DFT results

HSE06 on r2SCAN+rVV10 geometries predicts that a (001) superlattice of perovskite SrTiO3 and SrZrO3 (3 and 1 cation planes in turn, stress-free) (remark: not checked against measurements) has a ΔE vs. 0.75 SrTiO₃ (perovskite) + 0.25 SrZrO₃ (perovskite) of 54.0 meV per formula unit.